Simulation summary

gaseous Hf(CH2tBu)Cl3⁻, doublet, anion of: trichloro(neopentyl)hafnium
functional: ωB97X-D3(BJ)
zero-point energy correction: 4.116 eV

gaseous SiMeCl3⁺, doublet, cation of: trichloro(methyl)silane
functional: ωB97X-D3(BJ)
zero-point energy correction: 1.103 eV
lowest harmonic vibrational frequency: 132 1/cm
highest harmonic vibrational frequency: 3244 1/cm

gaseous Si(CH2Ph)Cl3⁻, doublet, anion of: (benzyl)trichlorosilane
functional: ωB97X-D3(BJ)
zero-point energy correction: 3.374 eV

gaseous Zn(OH)2, name: dihydroxozinc
functional: ωB97X-D3(BJ)
zero-point energy correction: 0.699 eV
lowest harmonic vibrational frequency: 157 1/cm
highest harmonic vibrational frequency: 3917 1/cm